Calculated properties

* amorphous InGaZnO4, O atom (bonded to 1 In, 1 Ga and 2 Zn; 2.80 Å from the defect) at an O vacancy holding one H (charge -1; as H on metal; the missing O was bonded to 2 In and 1 Zn; nearest metals In at 2.0 Å, In at 2.1 Å, Zn at 2.4 Å, Ga at 2.8 Å and Ga at 2.9 Å): r²SCAN (remark: not checked against measurements; a learned potential made the glass; metals trap two of the electrons, and in HSE06 such forms are almost never as stable as charge +1; without the cell's charged background, about 0.2 eV higher per unit of positive charge; with the core hole its sign may differ) initial-state chemical shift of the O 1s binding energy from its mean in the defect-free film -0.03 eV, initial-state contribution to the O 1s binding energy shift, referenced to the same atom with no defect present 0.02 eV